Computed values

Formula, Space group, Case, Functional, Remark, Result
trigonal ordered Ta0.5Nb0.5S2, P-3m1, 2:2 superlattice, r2SCAN+D3(BJ), -, average DOS within approximately ±0.4 eV of the Fermi level 0.650 states/eV per atom
GePbC, I41md, -, MS-B86bl, doubtful: the cell's symmetry or starting geometry may have kept it from a lower structure, average DOS within approximately ±0.4 eV of the Fermi level 0.439 states/eV per atom
trigonal In2Ru4TaW, P-3m1, 3:3 superlattice, DFT-PBEsol, -, average DOS within approximately ±0.4 eV of the Fermi level 0.773 states/eV per atom
HfZrSe2Te2, P3m1, 1 + 1 superlattice, r2SCAN+D3(BJ), -, average DOS within approximately ±0.4 eV of the Fermi level 0.166 states/eV per atom
Co2CuPtNi2Si6, Pc, 2 + 2 superlattice, DFT-r2SCAN, -, average DOS within approximately ±0.4 eV of the Fermi level 0.450 states/eV per atom
Ni6SnSb, P-6m2, 1 + 1 superlattice, DFT-HSE06, -, average DOS within approximately ±0.4 eV of the Fermi level 0.415 states/eV per atom
monoclinic ordered SnBiTe1.5Se1.5, Pm, 1:1 superlattice, rSCAN, -, average DOS within approximately ±0.4 eV of the Fermi level 0.375 states/eV per atom
orthorhombic AlPd2Sn, Pmc2_1, 1:1 superlattice, DFT-HSE06, -, average DOS within approximately ±0.4 eV of the Fermi level 0.228 states/eV per atom
Zr2TaAu, P4/mmm, -, DFT-PBEsol, -, average DOS within approximately ±0.4 eV of the Fermi level 1.011 states/eV per atom
SrCaMgGa7, Pmm2, 1 + 1 superlattice, mBEEF, -, average DOS within approximately ±0.4 eV of the Fermi level 0.248 states/eV per atom
TaWRh4Ni2, Amm2, 3 + 3 superlattice, DFT-HSE06, -, average DOS within approximately ±0.4 eV of the Fermi level 0.443 states/eV per atom
hexagonal AlTe (aluminium monotelluride), P6_3/mmc, -, DFT (LDA), -, average DOS within approximately ±0.4 eV of the Fermi level 0.320 states/eV per atom
rhombohedral CsNiS2, R-3m, -, HISS, -, average DOS within approximately ±0.4 eV of the Fermi level 0.329 states/eV per atom; spin polarization near the Fermi level 98.11 %; maximum local spin moment 1.418 Bohr magnetons
rhombohedral B4NbW, R-3m, 2:2 superlattice, WC, -, average DOS within approximately ±0.4 eV of the Fermi level 0.259 states/eV per atom
rhombohedral C2Cu3Ni3, R32, 1:1 superlattice, TM, "doubtful: the average over energy may be far from the value at the Fermi level itself, and can even change the other way", average DOS within approximately ±0.4 eV of the Fermi level 0.362 states/eV per atom
A15 AlV3, -, -, DFT-HSE06, -, average DOS within approximately ±0.4 eV of the Fermi level 1.065 states/eV per atom
tetragonal BiLu2O2, I4/mmm, -, mBEEF, -, average DOS within approximately ±0.4 eV of the Fermi level 0.108 states/eV per atom
Ru6Co4CuNi, P3m1, 2 + 2 superlattice, DFT-PBEsol, -, average DOS within approximately ±0.4 eV of the Fermi level 0.953 states/eV per atom; spin polarization near the Fermi level -25.38 %; maximum local spin moment 1.757 Bohr magnetons
tetragonal Co2MnMoNi4, P4/mmm, 1:1 superlattice, WC, -, "average DOS within approximately ±0.4 eV of the Fermi level 1.009 states/eV per atom; spin polarization near the Fermi level 10.66 %; maximum local spin moment 2.975 Bohr magnetons; magnetocrystalline anisotropy energy (MAE, easy axis positive) 0.001 meV/atom; K_MCA (> 0 for an easy axis) 0.009 MJ/m³; orbital part of the moment on the most strongly magnetic element 0.030 Bohr magnetons"
orthorhombic Ir2Ta, Cmmm, -, DFT-PBEsol, -, average DOS within approximately ±0.4 eV of the Fermi level 0.501 states/eV per atom
orthorhombic Cu2GeSTe2, Imm2, -, DFT-PBEsol, -, average DOS within approximately ±0.4 eV of the Fermi level 0.311 states/eV per atom
orthorhombic IrPtW2, Pmm2, 1:1 superlattice, DFT-PBEsol, -, average DOS within approximately ±0.4 eV of the Fermi level 0.527 states/eV per atom
tetragonal BaCuInMg2, I4mm, -, vdW-DF-cx, -, average DOS within approximately ±0.4 eV of the Fermi level 0.733 states/eV per atom
tetragonal CdPbZr6, P4/nmm, 2:2 superlattice, DFT-r2SCAN, -, average DOS within approximately ±0.4 eV of the Fermi level 0.922 states/eV per atom